Compound  Symmetry  Case  Functional  Remark  Result
cubic yttrium oxide  -  point defect Si_Y, charge -1, C1 symmetry, local vibrational mode: the highest of 3  DFT-r2SCAN  its lab check passed, but had no case like this  harm. freq. 759 1/cm; harmonic vibrational frequency with silicon-30 substituted for the defect's silicon-28 atom 750 1/cm
β-Si3N4(0001) with 6.0 NH2 and 6.0 NH per nm²  -  band of the rock of SiH3 bonded to N (the lower in wavenumber of 2 such; one mode per cell) at the reacting site after the step N-H* + SiH3(NiPr2) → N-SiH3* + HNiPr2, 1.5 nm² cell  rev-vdW-DF2  such values missed their lab check in r2SCAN+rVV10; the product may have lower forms  harm. freq. 710 1/cm
amorphous SiO2 with 4.1 OH per nm²  -  band of the O-H stretch of hydrogen-bonded OH bonded to Si (the lower in wavenumber of 2 such; one mode per cell) at the reacting site after the step O-H* + O-Hf(C5H5)(NMe2)2* → (O)2Hf(C5H5)(NMe2)* + HNMe2 (earlier: HfCp(NMe2)3 binds at O-H and loses NMe2 as HNMe2), 1.5 nm² cell  DFT-PBEsol  such values missed their lab check in r2SCAN+rVV10; one small patch, and a learned potential made the glass; the product may have lower forms  harm. freq. 2913 1/cm
diamond cubic silicon  Fd-3m, #227  point defect O_Si, charge -1, C2v symmetry, local vibrational mode: the highest of 2, an asymmetric Si-O-Si stretch  DFT-r2SCAN  -  harm. freq. 893 1/cm; harmonic frequency calculated in the 64-atom host supercell with one k-point 878 1/cm; harmonic frequency ω with the defect oxygen atom labeled as ¹⁸O instead of ¹⁶O 854 1/cm
chlorine-terminated Si0.5Ge0.5(100) (2×1 reconstruction, one chlorine atom at each end of every dimer)  -  band of the Ge-Cl stretch of Cl bonded to Ge (4 modes per cell), 1.2 nm² supercell  r2SCAN+rVV10  one random arrangement of the alloy  harmonic band position averaged over modes with intensities as weights 402 1/cm
corundum (alumina)  -  C_Al–Ge_Al center, charge +2, C3 symmetry, local vibrational mode: the 2nd highest of 2, mostly of atoms other than the defect's C  HSE06 at r2SCAN's lattice  its lab check passed, but had no case like this  harm. freq. 1074 1/cm
gaseous SO3⁺  -  doublet, cation of: sulfur trioxide  ωB97X-D3(BJ)  -  harmonic frequency 1 of 6 (lowest to highest) 253 1/cm; harmonic frequency 2 of 6 (lowest to highest) 418 1/cm; harmonic frequency 3 of 6 (lowest to highest) 448 1/cm; harmonic frequency 4 of 6 (lowest to highest) 836 1/cm; harmonic frequency 5 of 6 (lowest to highest) 1233 1/cm; harmonic frequency 6 of 6 (lowest to highest) 1536 1/cm
IGZO  P2/m, #10  N_O–N_O center, Ga and Zn ordered in rows, charge +1, Ci but nearly C2h symmetry, local vibrational mode: the 2nd highest of 3 found about its light atoms  RPBE at r2SCAN's lattice  its lab check passed, but had no case like this; the defect has a further local mode, which wasn't calculated  harm. freq. 756 1/cm
pristine Ru(0001)  -  band of the bend of CH bonded to two C and Ru (mixed with the skeletal bend at CH bonded to two C and Ru; the 5th highest in wavenumber of 7 such; one mode per cell) at the reacting site after the step aniline → NHPh* + H* (aniline dissociates at a bond to H), 1.0 nm² supercell  DFT-PBEsol  such values missed their lab check in r2SCAN+rVV10; the product may have lower forms  harm. freq. 952 1/cm
bare AlN(10-10)  -  band of the rock of CH3 bonded to N (the 4th highest in wavenumber of 4 such; one mode per cell) at the reacting site after the step SiMe3(NMe2) → SiMe3* + NMe2*, 0.9 nm² supercell  DFT-PBEsol  the product may have lower forms  harm. freq. 1020 1/cm
wurtzite gallium nitride  -  V_Ga–H_i center, charge -1, C1 but nearly Cs symmetry, local vibrational mode: the 3rd highest of 4, a bend or wag of H across its bond to N  HSE06 at r2SCAN's lattice  -  harm. freq. 1009 1/cm
gaseous FNO2⁺  -  doublet, in loosely held pieces, cation of: nitryl fluoride  ωB97X-D3(BJ)  -  harmonic frequency 1 of 6 (lowest to highest) 82 1/cm; harmonic frequency 2 of 6 (lowest to highest) 115 1/cm; harmonic frequency 3 of 6 (lowest to highest) 659 1/cm; harmonic frequency 4 of 6 (lowest to highest) 671 1/cm; harmonic frequency 5 of 6 (lowest to highest) 1502 1/cm; harmonic frequency 6 of 6 (lowest to highest) 2506 1/cm
monoclinic hafnium oxide  -  N_O–Sc_Hf center, charge +1, at a 3-fold site of O, C1 symmetry, local vibrational mode: the only one, mainly a stretch of O-N  HSE06 at r2SCAN's lattice  its lab check passed, but had no case like this  harm. freq. 1040 1/cm
fluorinated bixbyite In2O3(111), with 10.1 F per nm²  -  band of the In-F stretch of F bonded to In (one mode per cell), 1.8 nm² supercell  rev-vdW-DF2  such values missed their lab check in r2SCAN+rVV10; one of several forms of this termination  harm. freq. 540 1/cm
Ge(100)-(2×1):H with one H bonded to each Ge of every dimer  -  gain peak (mostly the symmetric C-H stretch of CH3 bonded to C) in the infrared difference spectrum (after less before, reacting groups only, field normal to the surface, 20 cm-1 line width) of the step Ge-H* + Hf(NEtMe)4 → Ge-Hf(NEtMe)3* + HNEtMe, 1.3 nm² supercell  r2SCAN+rVV10  the product may have lower forms  harm. freq. 3017 1/cm
hydrogen-terminated diamond (111) surface with one H on each surface C  -  band of the C-H stretch of CH bonded to three C (5 modes per cell) at the reacting site before the step C-H* + MoO2Cl2 → C-MoO2Cl* + HCl, 0.9 nm² supercell  DFT-PBEsol  -  harmonic band position averaged over modes with intensities as weights 2866 1/cm
H-covered 4H-SiC(0001)  -  band of the Si-H stretch of SiH bonded to three C (one mode per cell) at the reacting site before the step SiH3(g) + H* → SiH4(g) (at a surface Si atom), 1.0 nm² supercell  DFT-PBEsol  -  harm. freq. 2104 1/cm
fluorinated wurtzite ZnO(10-10), with 11.9 F per nm²  -  band of the antisymmetric Zn-F stretch of F bonded to two Zn (mixed with the skeletal bend at Zn bonded to two F and two O; skeletal bend at Zn bonded to four F and O; the higher in wavenumber of 2 such; 8 modes per cell), 1.3 nm² cell  DFT-PBEsol  such values missed their lab check in r2SCAN+rVV10  harmonic band position averaged over modes with intensities as weights 402 1/cm
zinc-blende GaAs  F-43m  Be on Ga's site next to interstitial H, charge 0, C3v symmetry, local vibrational mode: the highest of 4, mainly a stretch of As-H  PBEsol at r2SCAN's lattice  rough, as the stretch pulls hard on its neighbours  harmonic frequency calculated in the 64-atom host supercell with one k-point 1923 1/cm
amorphous Si2N2O with 1.7 NH2, 3.4 OH and 3.4 NH per nm²  -  band of the antisymmetric N-H stretch of NH2 bonded to Si (2 modes per cell), 1.2 nm² cell  rev-vdW-DF2  such values missed their lab check in r2SCAN+rVV10; one small patch, and a learned potential made the glass  harmonic band position averaged over modes with intensities as weights 3499 1/cm
ordered Hf0.5Zr0.5O2  Pc, #7  Y_Zr–H_i center, polar orthorhombic phase, Hf and Zr in alternate (001) planes, charge 0, C1 symmetry, local vibrational mode: the 3rd highest of 3, a bend or wag of H across its bond to O  HSE06 at r2SCAN's lattice  may lie within the host's longitudinal optical band  harm. freq. 847 1/cm
gaseous RuI2⁻  -  quartet, anion of: ruthenium diiodide  ωB97X-D3(BJ)  -  harmonic frequency 1 of 4 (lowest to highest) 44 1/cm; harmonic frequency 2 of 4 (lowest to highest) 44 1/cm; harmonic frequency 3 of 4 (lowest to highest) 138 1/cm; harmonic frequency 4 of 4 (lowest to highest) 240 1/cm
gaseous ZnF(OH)⁻  -  doublet, anion of: fluoro(hydroxo)zinc  ωB97X-D3(BJ)  -  harmonic frequency 1 of 6 (lowest to highest) 127 1/cm; harmonic frequency 2 of 6 (lowest to highest) 294 1/cm; harmonic frequency 3 of 6 (lowest to highest) 454 1/cm; harmonic frequency 4 of 6 (lowest to highest) 502 1/cm; harmonic frequency 5 of 6 (lowest to highest) 730 1/cm; harmonic frequency 6 of 6 (lowest to highest) 3849 1/cm
gaseous MgClBr  -  name: bromochloromagnesium  ωB97X-D3(BJ)  -  harmonic frequency 1 of 4 (lowest to highest) 103 1/cm; harmonic frequency 2 of 4 (lowest to highest) 104 1/cm; harmonic frequency 3 of 4 (lowest to highest) 262 1/cm; harmonic frequency 4 of 4 (lowest to highest) 594 1/cm